Calculated properties

crystal & symmetry & method & remark & total magnetic moment per atom [μB/atom] \\
\hline
cubic BaNbO3 & - & r2SCAN+rVV10 & - & 0.00 \\
orthorhombic Sr2SnO4 (distrontium stannate) & Cmce & HSE06 & - & 0.00 \\
tetragonal lanthanum oxide chloride & P4/nmm & HSE06 & - & 0.00 \\
tetragonal Ru5 Y1 Zr4 & P4/mmm & r2SCAN & - & 0.00 \\
orthorhombic Ca1 F6 Sr2 & Immm & r2SCAN+rVV10 & - & 0.00 \\
rhombohedral Al1 Hf2 Zn3 & R-3m & r2SCAN & the magnetic order is undecided & 0.00 \\
monoclinic Ba2 F4 Mo1 O3 & Cc & r2SCAN & - & 0.00 \\
orthorhombic IrB2 (iridium diboride) & Pmmn & PBEsol & - & 0.00 \\
monoclinic Bi1 Ru1 Sb14 Te24 & Cm & r2SCAN+rVV10 & - & 0.00 \\
2H delafossite AuAlO2 & - & r2SCAN & - & 0.00 \\
orthorhombic Ca1 Mg6 Y1 & Amm2 & r2SCAN & - & 0.00 \\
cubic C1 Mo3 Zn3 & Fd-3m & r2SCAN & - & 0.00 \\
monoclinic ordered Mg2Hf0.5Ti2.5O8 & Cm & r2SCANh & - & 0.00 \\
La2C2F & C2/c & r2SCAN & - & 0.00 \\
alpha-zirconium & - & r2SCAN+rVV10 & - & 0.00 \\
tetragonal Ba4 C2 Cu1 Li1 O10 & I-42m & r2SCAN+U & - & 0.00 \\
Er3CuGeS7 & P63 & r2SCAN+rVV10 & 4f moments left out & 0.00 \\
tetragonal Hg1 Na1 Sr1 & P4/nmm & r2SCAN+rVV10 & - & 0.00 \\
Zn2SiS4 & I-42m & r2SCAN+rVV10 & - & 0.00 \\
BaCN2 & R-3m & HSE06 & - & 0.00 \\
triclinic O9 V4 Zn2 & P-1 & r2SCAN+U+rVV10 & - & 0.40 \\
hexagonal Ac1 Hf2 N3 & P6_3/mmc & r2SCAN & - & 0.00 \\
rhombohedral MgSiF6 (magnesium silicofluoride) & R-3 & r2SCAN+rVV10 & - & 0.00 \\
tetragonal O1 Te1 Zr1 & P4/nmm & r2SCAN & - & 0.00 \\